DFT results

Task: estimate the B3LYP-D4/C-PCM result for the aqueous cleavage of the Ge-H bond of Ge(SiH3)3-H (a cluster model of SiGe) by water (3 further explicit waters, in pure water, direct path with no adduct) (remark: this method missed its lab check; ωB97M-V's barriers for Ge and SiGe are far above those from measured etch rates).
Answer: free energy rise between the two structures that determine the ωB97M-V barrier (25 °C) 199.3 kJ/mol

Q: What does RPBE give for Pd4 cluster on Cu(100) (lowest-lying isomer found, unreacted with the support) (remark: the same calculation in r2SCAN+rVV10 missed its lab check; a larger cell may hold a lower, longer shape; this method wrongly makes the bulk metal magnetic)?
A: The energy per atom above the bulk-metal reference is 0.07 eV.

Q: What does r²SCAN + Boltzmann transport with a constant relaxation time give for YRhGa (Pnma) (r2SCAN-relaxed structure, b < a < c) (remark: this method missed its lab check on Hall coefficients for a constant mean free path; so anisotropic that a polycrystal's value can lie far from the mean)?
A: The 295 K ordinary Hall coeff. (low field, B along a, − for electrons, + for holes) is 4.78 ×10⁻¹⁰ m³/C, the ordinary Hall coefficient R$_{0}$ at 295 K in a weak field parallel to b (negative for electron-like carriers) is -8.37 ×10⁻¹⁰ m³/C, the normal Hall coefficient at 295 K in a weak magnetic field parallel to c (negative for n-type conduction) is 3.58 ×10⁻¹⁰ m³/C and the orientation-averaged normal Hall coefficient at 295 K (low field, negative for n-type conduction) is -0.003 ×10⁻¹⁰ m³/C.

Task: estimate the transition-state theory with Eckart tunneling on r²SCAN-D4//ωB97X-D3(BJ) result for the gas-phase ligand-exchange reaction HfCl$_{4}$ + SiH$_{3}$N(CH$_{3}$)$_{2}$ → Hf(N(CH$_{3}$)$_{2}$)Cl$_{3}$ + SiH$_{3}$Cl (remark: not checked against measurements).
Answer: decadic logarithm of the reaction rate constant in cm³ per molecule per second at 100 °C in the high-pressure limit -19.6, decadic logarithm of the reaction rate constant in cm³ per molecule per second at 200 °C in the high-pressure limit -18.7, decadic logarithm of the reaction rate constant in cm³ per molecule per second at 300 °C in the high-pressure limit -18.1 and decadic logarithm of the reaction rate constant in cm³ per molecule per second at 400 °C in the high-pressure limit -17.6